Simulation summary

2D TaOCl2 (monolayer, NbOI2 prototype), relaxed from a polar start by HSE06 on r²SCAN+rVV10 geometries (remark: not checked against measurements; it has no polar well) => valence band maximum relative to the vacuum above (at S) -6.391 eV, conduction band minimum relative to the vacuum above (at Y) -4.514 eV